Calculated properties

diamond cubic Si (space group Fd-3m), As on Si's site next to a vacancy of Si, charge 0, spin 1/2, about Cs symmetry, nucleus: Si with 4 Si at 2.36 Å, 5.91 Å from the atom with the most spin
functional: DFT-HSE06
remark: the isotropic part lacks core polarization
²⁹Si isotropic hyperfine coupling constant: -11.6 MHz
axial spin-dipolar term b of the ²⁹Si A-tensor (A∥ = a_iso + 2b): -1.92 MHz